Simulation summary

Calculations on Al₃In₂As₂Sb₃ in Cm with r2SCAN yield a hole effective mass (harmonic mean over directions) of 0.158 m_0.

With r2SCAN, we obtain for Cs2KRbS6 in Cm a hole effective mass (harmonic mean over directions) of 3.286 m_0, a Hill-averaged shear modulus GH of 8.33 GPa, a polycrystalline Young's modulus (Hill) of 21.33 GPa, a Poisson's ratio (Voigt–Reuss–Hill average) of 0.280 and a longitudinal wave velocity of the polycrystalline aggregate of 2.996 km/s.

With r²SCAN+rVV10, we obtain for VNbO₅ in P4/nmm a hole effective mass (harmonic mean over directions) of 2.180 m_0.

Calculations on SrCrO₄ in Pnma with r2SCAN (remark: doubtful) yield a hole effective mass (harmonic mean over directions) of 2.381 m_0.

With LDA, we obtain for PbRuO₃ in P2₁/m (at 8 GPa) a hole effective mass (harmonic mean over directions) of 0.509 m_0.

With MS-PBEl, we obtain for Ba4SSe3 in R-3m a hole effective mass (harmonic mean over directions) of 0.597 m_0.

Calculations on C₁₂H₁₆NiO₂S₈ in P1̄ (at 2 GPa) with r²SCAN+D3(BJ) (remark: doubtful) yield a hole effective mass (harmonic mean over directions) of 1.409 m_0.

With PBEsol, we obtain for CdHgZn2S4 in Ama2 a hole effective mass (harmonic mean over directions) of 0.272 m_0 and a total energy with respect to the I4̄-ordered phase of 15.81 meV atom⁻¹.

Calculations on C₃I₃P₃ in R3̄c (at 3 GPa) with rVV10 yield a hole effective mass (harmonic mean over directions) of 0.914 m_0.

With N12, we obtain for MgHg₂ZnSe₄ in Aem2 (remark: doubtful) a hole effective mass (harmonic mean over directions) of 0.169 m_0.

Calculations on Cs₈SeSTe₂ in P2/m (on the lattice of Rb8SeSTe2) with r2SCAN (remark: doubtful) yield a hole effective mass (harmonic mean over directions) of 1.827 m_0.

With r2SCAN, we obtain for Na4Li4HfTiO8 in P-1 (remark: doubtful) a hole effective mass (harmonic mean over directions) of 1.377 m_0.

With rVV10, we obtain for C8H32B6CrO2 in P21/c (at 6 GPa) (remark: not the ground state; doubtful: the run may have ended in a false, metastable or unconverged electronic or spin state) a hole effective mass (harmonic mean over directions) of 7.629 m_0.

Calculations on LiAlSe₂ in I4̄2d (-1.6% uniaxial strain along [100]) with PBEsol yield a hole effective mass (harmonic mean over directions) of 0.546 m_0, an E_strain of 0.637 meV atom⁻¹ and a σ_uniaxial (tensile > 0) of -0.490 GPa.

With r²SCAN+rVV10, we obtain for CdCoSe2 in P-4m2 (remark: not the ground state) a hole effective mass (harmonic mean over directions) of 0.377 m_0, a Hill-averaged shear modulus GH of 13.11 GPa, a polycrystalline Young's modulus (Hill) of 33.89 GPa, a C11 of 64.06 GPa, a C12 of 32.59 GPa and a C13 of 22.97 GPa.

With TM, we obtain for Ba2Sr2Se3Te in I4/mmm (at 6 GPa) (remark: doubtful) a hole effective mass (harmonic mean over directions) of 0.395 m_0.